First-principles data

| compound | space group | functional | remark | energy of formation [eV/atom] | lab value |
|---|---|---|---|---|---|
| InPbAsI$_{2}$ | P$\bar{6}$m2 | rVV10 | - | -0.41 | - |
| LiAlSn$_{2}$O$_{6}$ | R3 | GGA-PBE | doubtful: it includes the strain energy of another functional's geometry | -1.97 | - |
| Co$_{2}$NiGe$_{6}$ | P$\bar{3}$m1 | GGA-PBE | - | -0.16 | - |
| GaBBi$_{2}$ | P3m1 | GGA-PBE | - | 0.56 | - |
| BaFe2S3 | Cmcm | GGA-PBEsol | - | -1.15 | - |
| CaNi3Mn4O12 | Im-3 | PBE+U | - | -1.77 | - |
| KYSn2O6 | Amm2 | LAK | - | -2.41 | - |
| ZnInAl | P4mm | r²SCAN | doubtful: it includes the strain energy of another functional's geometry | 0.14 | - |
| MgAl$_{2}$HfO$_{6}$ | I$\bar{4}$2m | MACE-MPA-0 (machine-learned potential) | - | -3.00 | - |
| Cd$_{3}$B$_{2}$Pb$_{3}$C$_{2}$ | P$\bar{6}$m2 | PET-MAD-S 1.6 (machine-learned potential) | - | 1.13 | - |
| PbSi$_{7}$ | Pm | revTPSS | doubtful: it includes the strain energy of another functional's geometry | 0.21 | - |
| KInP2S7 | C2 | PET-OMat-S (machine-learned potential) | - | -0.53 | - |
| MgCo$_{3}$Ni$_{3}$Sn$_{6}$ | Cmm2 | PET-OMat-S (machine-learned potential) | - | -0.11 | - |
| Cs$_{2}$InScBrCl$_{5}$ | I4mm | PET-OMat-S (machine-learned potential) | - | -1.98 | - |
| Na$_{6}$CdI$_{8}$ | Fm$\bar{3}$m | r2SCAN+D3(BJ) | - | -1.53 | - |
| α-strontium manganese trioxide | P6$_{3}$/mmc | r²SCAN | not the ground state; doubtful: it includes the strain energy of another functional's geometry | -2.62 | - |
| AlBN$_{2}$ | R3m | MACE-MPA-0 (machine-learned potential) | - | -0.98 | - |
| PtNi4Cu5 | P4/mmm | MACE-MPA-0 (machine-learned potential) | - | 0.04 | - |
| Hf$_{2}$Zr$_{3}$Ti$_{3}$Si$_{8}$ | Pmm2 | GGA-PBEsol | - | -0.58 | - |
| PdPtTe$_{2}$ | C2/m | LDA | - | -0.23 | - |
| WC-type niobium(III) nitride | - | LDA | doubtful: it includes the strain energy of another functional's geometry | -1.76 | NbN (ε, hexagonal, P63/mmc): formation enthalpy -234 kJ/mol |
| InSb3Se3Te3 | Cm | PBE+D3(BJ) | - | -0.15 | - |
| K$_{6}$Mn$_{2}$O$_{7}$ | P2$_{1}$/c | PBE+U | - | -1.77 | - |
| ZrNb$_{4}$C$_{2}$N$_{3}$ | R3m | GGA-PBE | - | -0.98 | - |